DFT results

Compound	Symmetry	Case	Theory	Remark	Result
CuPt5	P4/mmm	(110) face, 5.8 Å thick	r²SCAN	doubtful	density of states within about 0.2 eV of the Fermi level 1.415 states/eV per atom
ZnAuLa2Si2	P-6m2	(11-20) face, 10.6 Å thick	PBEsol	-	density of states within about 0.2 eV of the Fermi level 0.734 states/eV per atom
Ca5Sr4Ba4	I4/m	(100) face, 7.4 Å thick	r²SCAN	-	density of states within about 0.2 eV of the Fermi level 1.406 states/eV per atom
Ga2AgPd2Sc	P-3m1	(11-20) face, 8.8 Å thick	LDA	-	density of states within about 0.2 eV of the Fermi level 0.501 states/eV per atom
SnNiY	P-62m	(10-10) face, 12.5 Å thick	LDA	-	density of states within about 0.2 eV of the Fermi level 0.668 states/eV per atom
CuPd2Fe	P4/mmm	-	PBEsol	-	density of states within about 0.2 eV of the Fermi level 0.697 states/eV per atom; mean Fermi velocity 4.255 10⁵ m/s; spin polarisation near the Fermi level -51.09 %; shear modulus (Hill average) 68.52 GPa; Young's modulus (Hill average) 183.1 GPa; elastic constant C11 279.1 GPa
Cu2Pd2Ba3	C2/m	(010) face, 6.6 Å thick	HISS	-	density of states within about 0.2 eV of the Fermi level 0.550 states/eV per atom
NiNbTi	Ima2	-	optB88-vdW	-	density of states within about 0.2 eV of the Fermi level 1.083 states/eV per atom
Ga5Ge	Cmmm	(010) face, 17.9 Å thick	HISS	-	density of states within about 0.2 eV of the Fermi level 0.322 states/eV per atom
SnIrRuMg	F-43m	(110) face, 4.4 Å thick	SG4	-	density of states within about 0.2 eV of the Fermi level 1.122 states/eV per atom
Sr3Au2Ge2	-	(001) film, about 14 Å thick (on the ordered crystal's own axes)	PBEsol	-	density of states within about 0.2 eV of the Fermi level 0.845 states/eV per atom
BiAgAuSe3	P21/m	(010) face, 6.1 Å thick	r²SCAN	-	density of states within about 0.2 eV of the Fermi level 0.177 states/eV per atom
LaIr2GaGe	P4/nmm	-	MS-PBEl	-	density of states within about 0.2 eV of the Fermi level 0.604 states/eV per atom
CoNi3	R-3m	(11-20) surface, 3.7 Å film	HSE06	-	density of states within about 0.2 eV of the Fermi level 0.197 states/eV per atom; spin polarisation near the Fermi level 8.65 %; largest spin moment on one atom 2.233 μB
SnIn5Au3	-	(010) slab, ~14 Å thick ({110} of the parent cubic lattice), outermost In replaced by Ag	r²SCAN	-	density of states within about 0.2 eV of the Fermi level 0.334 states/eV per atom
β-MoB	Cmcm	(100) surface, 7.8 Å film	HSE06	-	density of states within about 0.2 eV of the Fermi level 0.486 states/eV per atom
Bi2SbTe	R-3m	-	PBEsol	-	density of states within about 0.2 eV of the Fermi level 0.655 states/eV per atom; mean Fermi velocity 10.01 10⁵ m/s; shear modulus (Hill average) 16.86 GPa; Young's modulus (Hill average) 45.92 GPa; elastic constant C11 86.43 GPa; elastic constant C12 41.49 GPa
TaNb2W2Mo	-	(100) film, about 10 Å thick (on the ordered crystal's own axes), with Co for the outermost Mo	PBEsol	-	density of states within about 0.2 eV of the Fermi level 1.061 states/eV per atom; spin polarisation near the Fermi level -9.40 %; largest spin moment on one atom 1.041 μB
Zr6C3O2	C2/m	(110) face, 4.7 Å thick	r²SCAN	-	density of states within about 0.2 eV of the Fermi level 0.614 states/eV per atom
IrYSi	Pnma	(010) face, 8.4 Å thick	HSE06	-	density of states within about 0.2 eV of the Fermi level 0.404 states/eV per atom
SnNi2Nb	-	(110) slab, thickness t ≈ 11 Å	HSE06	-	density of states within about 0.2 eV of the Fermi level 0.363 states/eV per atom
Po	R-3m	(10-11) surface, 13.1 Å film	LDA	doubtful	density of states within about 0.2 eV of the Fermi level 0.557 states/eV per atom
Al5NiPd4	P4/mmm	(110) face, 8.5 Å thick	HSE06	-	density of states within about 0.2 eV of the Fermi level 0.321 states/eV per atom
Cr2Rh5	C2/c	(001) surface, 16.9 Å film	r²SCAN	doubtful	density of states within about 0.2 eV of the Fermi level 1.047 states/eV per atom; spin polarisation near the Fermi level 34.08 %; largest spin moment on one atom 3.429 μB
ZnTiMg	P4/nmm	-	r²SCAN	-	density of states within about 0.2 eV of the Fermi level 0.595 states/eV per atom
Sr2Cu	I4/mcm	(101) surface, 7.7 Å film	HSE06	-	density of states within about 0.2 eV of the Fermi level 0.592 states/eV per atom
IrRuMoO6	P3m1	-	HSE06	-	density of states within about 0.2 eV of the Fermi level 0.168 states/eV per atom; spin polarisation near the Fermi level 24.77 %; largest spin moment on one atom 1.410 μB
Ag4Al	I4/m	-	r²SCAN	-	density of states within about 0.2 eV of the Fermi level 0.271 states/eV per atom
L10 HgPt	-	(110) face, 8.4 Å thick	r²SCAN+rVV10	-	density of states within about 0.2 eV of the Fermi level 0.350 states/eV per atom
Hf4C3N	P4/mmm	(110) surface, 9.2 Å film	PBEsol	-	density of states within about 0.2 eV of the Fermi level 0.172 states/eV per atom
Nb2Co7	C2/m	(001) surface, 17.5 Å film	PBEsol	-	density of states within about 0.2 eV of the Fermi level 1.407 states/eV per atom; spin polarisation near the Fermi level -43.99 %; largest spin moment on one atom 1.477 μB
Al8Ag	I4/mmm	(101) face, 10.9 Å thick	LDA	-	density of states within about 0.2 eV of the Fermi level 0.458 states/eV per atom